Calculations on the neutral Mn_Pd defect in MnPdAl2 (P4/mmm) (32-atom simulation cell) with DFT-r2SCAN yield an average DOS within approximately ±0.4 eV of the Fermi level of 0.405 states/eV per atom, a near-E_F spin polarization of -4.36 %, a total spin magnetic moment of the cell of 27.42 μB and a largest on-site spin moment of 3.636 μB.
Calculations on Zr4Ni7Ge6 (Im-3m) with DFT-r2SCAN yield an average DOS within approximately ±0.4 eV of the Fermi level of 0.758 states/eV per atom.